Li2Mg2Ag5 (P-1), (12-1) surface by DFT-r2SCAN → workfunction 3.6 eV
monoclinic Ni3PtSi4 (P21/m), (001) face, ISPIN = 1 by DFT-r2SCAN → workfunction 4.7 eV
orthorhombic PdSi, (012) face by DFT-r2SCAN → workfunction 4.6 eV
GdPt2Zn3 (P6/mmm), (30-31) surface by DFT-r2SCAN → workfunction 3.9 eV
monoclinic Ti8O9 (C2/m), (10-1) face by DFT-r2SCAN → workfunction 2.1 eV
cubic ZrFe4Al (F-43m), (100) face by DFT-r2SCAN → workfunction 4.4 eV
tetragonal Ta5W3 (P4/mmm), (102) face by r2SCAN+rVV10 → workfunction 4.2 eV
YPdCd2 (Cmcm), (131) surface by DFT-r2SCAN → workfunction 3.7 eV
cubic Zr6ZnGa (Pm-3), (312) face by DFT-r2SCAN → workfunction 3.5 eV
tetragonal TaMo2 (I4/mmm), (110) face by DFT-r2SCAN → workfunction 4.6 eV
hexagonal Y2In (P63/mmc), (21-30) face by DFT-PBEsol → workfunction 3.5 eV
NaSrFe4As4 (Cmmm), (010) surface by DFT-r2SCAN → workfunction 2.0 eV
tetragonal Nb2W3 (I4/mmm), (112) face by DFT-r2SCAN → workfunction 4.2 eV
hexagonal YPd2Al (P63/mmc), (10-12) face by DFT-r2SCAN → workfunction 3.7 eV
monoclinic Co2PdNb4Te12 (C2/m), (40-3) face, ISPIN = 1 by r2SCAN+rVV10 → workfunction 5.0 eV
ErIrSi (Pnma), (201) surface by DFT-r2SCAN → workfunction 3.7 eV